First-principles data

tungsten carbide (WC) in P-6m2, hexagonal, helium trapped by the carbon vacancy
functional: RPBE on rescaled r2SCAN geometries
remark: not checked against measurements
base-10 logarithm of the number of vacancies per host atom needed to bind half of the helium atoms at 100 °C: -22.6
base-10 logarithm of the number of vacancies per host atom needed to bind half of the helium atoms at 400 °C: -13.1
base-10 logarithm of the number of vacancies per host atom needed to bind half of the helium atoms at 800 °C: -8.8

iridium oxide (IrO2) in P4_2/mnm, tetragonal, helium trapped by the oxygen vacancy
functional: r2SCAN+rVV10 on rescaled r2SCAN geometries
remark: not checked against measurements
base-10 logarithm of the number of vacancies per host atom needed to bind half of the helium atoms at 100 °C: -2.3
base-10 logarithm of the number of vacancies per host atom needed to bind half of the helium atoms at 400 °C: -1.5
base-10 logarithm of the number of vacancies per host atom needed to bind half of the helium atoms at 800 °C: -1.1